First-principles data

NiAs-type MgSe in P63/mmc by r2SCAN => lattice parameter a 3.841 Å, cell length c 6.404 Å, mass density 4.191 g/cm^3, nearest-neighbor distance averaged over all atoms 2.735 Å [measured: MgSe (cubic): density 4.2 g/cm³]
CaOSeZn in P6_3mc, using the CaZnOS cell parameters by DD-PBE0+SOC => calculated direct gap Eg,dir 3.669 eV